We ran RPA@r²SCAN on aluminium monotelluride in R$\bar{3}$m (input structure in space group R$\bar{3}$m) and found that its E$_{form}$ is -0.6 eV atom⁻¹.

We ran MACE-MPA-0 (machine-learned potential) on Hg$_{4}$O$_{2}$STe in Cm and found that its elastic-constant Debye temperature T$_{D}$ is 116.2 K.

We ran SCAN+rVV10 on ReSnS4 in Cm and found that its electronic DOS in a window of about ±0.2 eV centered on the Fermi energy is 0.156 states/eV per atom.

We ran r²SCAN on TaV in Cmmm and found that its electronic DOS in a window of about ±0.2 eV centered on the Fermi energy is 1.627 states/eV per atom, its mean Fermi speed is 4.061 10⁵ m/s, its intraband plasma frequency ω$_{p}$ (isotropic average) is 7.692 eV and its direction-averaged ρλ is 4.109 10⁻¹⁶ Ω m².

When PtS$_{6}$Sn$_{2}$ in P$\bar{3}$m1 is calculated with rVV10, the elastic stiffness coefficient c$_{13}$ is 21.10 GPa, the elastic stiffness coefficient c$_{33}$ is 32.88 GPa, the elastic stiffness coefficient c$_{44}$ is 12.09 GPa and the ν$_{H}$ is 0.259.

When GeMg$_{2}$SiSr$_{2}$ in P4mm (uniaxial strain ∥ [110]: -2.25%, transverse dimensions constant) is calculated with WC, the electronic DOS in a window of about ±0.2 eV centered on the Fermi energy is 0.105 states/eV per atom.

We ran HSE on TiNbMoCu in F-43m and found that its electronic DOS in a window of about ±0.2 eV centered on the Fermi energy is 0.758 states/eV per atom and its mean Fermi speed is 4.167 10⁵ m/s.

We ran r²SCAN on tantalum dioxide fluoride in Imma and found that its mean atomic volume is 15 A^3/atom.